{"formula": "monoclinic Sn5SrBr12", "sg": "C2/m, #12", "xc": "r²SCAN+rVV10", "mean Bader basin volume (Sr) [Å³]": 19.4, "mean Bader basin volume (Sn) [Å³]": 23.8, "mean Bader basin volume (Br) [Å³]": 39.3}
{"formula": "RbTa(AsO4)2", "sg": "C2/m", "xc": "DFT-r2SCAN", "mean Bader basin volume (Rb) [Å³]": 27.6, "mean Bader basin volume (Ta) [Å³]": 8.9, "mean Bader basin volume (As) [Å³]": 8.1, "mean Bader basin volume (O) [Å³]": 17.2}
{"formula": "orthorhombic InSe", "sg": "Pmmn, #59", "xc": "r²SCAN+rVV10", "mean Bader basin volume (In) [Å³]": 22.6, "mean Bader basin volume (Se) [Å³]": 32.2}
{"formula": "monoclinic CuSb2Xe2F16", "sg": "P21/c, #14", "xc": "r²SCAN+U+rVV10", "mean Bader basin volume (Cu) [Å³]": 8.8, "mean Bader basin volume (Sb) [Å³]": 8.2, "mean Bader basin volume (Xe) [Å³]": 31.5, "mean Bader basin volume (F) [Å³]": 15.3}
{"formula": "monoclinic Zn5Pd2Y4", "sg": "P2/m, #10", "xc": "DFT-r2SCAN", "mean Bader basin volume (Y) [Å³]": 16.7, "mean Bader basin volume (Pd) [Å³]": 24.0, "mean Bader basin volume (Zn) [Å³]": 23.4}
{"formula": "monoclinic Zn4Pt2Ba3", "sg": "C2/m, #12", "xc": "DFT-r2SCAN", "mean Bader basin volume (Ba) [Å³]": 28.5, "mean Bader basin volume (Pt) [Å³]": 30.9, "mean Bader basin volume (Zn) [Å³]": 22.1}
{"formula": "cubic AlInScY", "sg": "F-43m, #216", "xc": "DFT-r2SCAN", "mean Bader basin volume (Y) [Å³]": 17.4, "mean Bader basin volume (Sc) [Å³]": 13.8, "mean Bader basin volume (In) [Å³]": 31.5, "mean Bader basin volume (Al) [Å³]": 28.9}
{"formula": "trigonal V2FeK3O8", "sg": "P-3m1, #164", "xc": "r²SCAN+U", "mean Bader basin volume (K) [Å³]": 18.3, "mean Bader basin volume (Fe) [Å³]": 7.6, "mean Bader basin volume (V) [Å³]": 7.4, "mean Bader basin volume (O) [Å³]": 15.9}
{"formula": "W2O3(PO4)2", "sg": "Pnnm", "xc": "DFT-r2SCAN", "mean Bader basin volume (W) [Å³]": 8.9, "mean Bader basin volume (P) [Å³]": 2.7, "mean Bader basin volume (O) [Å³]": 15.1}
{"formula": "orthorhombic Ta2Ti4Ge5", "sg": "Ibam, #72", "xc": "DFT-r2SCAN", "mean Bader basin volume (Ti) [Å³]": 11.3, "mean Bader basin volume (Ta) [Å³]": 15.4, "mean Bader basin volume (Ge) [Å³]": 20.5}
{"formula": "rock-salt AgCl", "sg": "Fm-3m", "xc": "DFT-r2SCAN", "mean Bader basin volume (Ag) [Å³]": 19.2, "mean Bader basin volume (Cl) [Å³]": 23.5}
{"formula": "Ag2Hg7P8I6", "sg": "C2/m", "xc": "r²SCAN+rVV10", "mean Bader basin volume (Ag) [Å³]": 19.5, "mean Bader basin volume (Hg) [Å³]": 24.4, "mean Bader basin volume (P) [Å³]": 19.7, "mean Bader basin volume (I) [Å³]": 38.2}
{"formula": "Y2FeSn4", "sg": "Amm2", "xc": "DFT-r2SCAN", "mean Bader basin volume (Y) [Å³]": 17.8, "mean Bader basin volume (Fe) [Å³]": 16.0, "mean Bader basin volume (Sn) [Å³]": 29.9}
{"formula": "monoclinic InBeKF4", "sg": "P21/m, #11", "xc": "r²SCAN+rVV10", "mean Bader basin volume (K) [Å³]": 19.1, "mean Bader basin volume (Be) [Å³]": 1.3, "mean Bader basin volume (In) [Å³]": 25.1, "mean Bader basin volume (F) [Å³]": 15.2}
{"formula": "Ca2Pt3Ga4Sn", "sg": "P-4m2", "xc": "DFT-r2SCAN", "mean Bader basin volume (Ca) [Å³]": 14.0, "mean Bader basin volume (Pt) [Å³]": 27.1, "mean Bader basin volume (Ga) [Å³]": 16.1, "mean Bader basin volume (Sn) [Å³]": 22.6}
{"formula": "orthorhombic NbZrSi2", "sg": "Pmc21, #26", "xc": "DFT-r2SCAN", "mean Bader basin volume (Zr) [Å³]": 13.9, "mean Bader basin volume (Nb) [Å³]": 16.0, "mean Bader basin volume (Si) [Å³]": 17.9}
{"formula": "rhombohedral BiTi2S", "sg": "R3m, #160", "xc": "DFT-r2SCAN", "mean Bader basin volume (Ti) [Å³]": 11.2, "mean Bader basin volume (Bi) [Å³]": 30.7, "mean Bader basin volume (S) [Å³]": 21.1}
{"formula": "rhombohedral KCmSe2", "sg": "R-3m, #166", "xc": "r²SCAN+rVV10", "mean Bader basin volume (K) [Å³]": 21.4, "mean Bader basin volume (Cm) [Å³]": 20.7, "mean Bader basin volume (Se) [Å³]": 38.4}
{"formula": "monoclinic Ga4Ru2Sc3", "sg": "C2/m, #12", "xc": "DFT-r2SCAN", "mean Bader basin volume (Sc) [Å³]": 11.0, "mean Bader basin volume (Ru) [Å³]": 22.3, "mean Bader basin volume (Ga) [Å³]": 18.7}
{"formula": "orthorhombic In3AgPd2Y2La", "sg": "Amm2, #38", "xc": "DFT-r2SCAN", "mean Bader basin volume (La) [Å³]": 22.1, "mean Bader basin volume (Y) [Å³]": 16.6, "mean Bader basin volume (Pd) [Å³]": 26.7, "mean Bader basin volume (Ag) [Å³]": 22.8, "mean Bader basin volume (In) [Å³]": 25.4}
{"formula": "tetragonal Ir4Ho5Si10", "sg": "P4/mbm, #127", "xc": "DFT-r2SCAN", "mean Bader basin volume (Ho) [Å³]": 15.2, "mean Bader basin volume (Ir) [Å³]": 23.7, "mean Bader basin volume (Si) [Å³]": 16.3}
{"formula": "tetragonal IrRu2Nb", "sg": "P4/mmm, #123", "xc": "DFT-r2SCAN", "mean Bader basin volume (Nb) [Å³]": 11.6, "mean Bader basin volume (Ru) [Å³]": 14.8, "mean Bader basin volume (Ir) [Å³]": 17.3}
{"formula": "orthorhombic RhAsS", "sg": "Pca21, #29", "xc": "DFT-r2SCAN", "mean Bader basin volume (Rh) [Å³]": 15.3, "mean Bader basin volume (As) [Å³]": 16.3, "mean Bader basin volume (S) [Å³]": 17.4}
{"formula": "monoclinic In5Pt2Y4", "sg": "P2/m, #10", "xc": "DFT-r2SCAN", "mean Bader basin volume (Y) [Å³]": 16.3, "mean Bader basin volume (Pt) [Å³]": 26.6, "mean Bader basin volume (In) [Å³]": 30.0}